First-principles data

We ran PBEsol on Si diffusion along the coherent interface of Rh(111) with Ru(0001) (matched at 1:1 surface cells, rotated by 0°, Ru strained by -0.6% and -0.6%) (remark: the same calculation in r2SCAN missed its lab check; an idealized interface) and found that its Em of the substitutional Si–Rh vacancy pair along [-101] is 1.19 eV and its Em of the substitutional Si–Rh vacancy pair along [1-21] is 1.19 eV.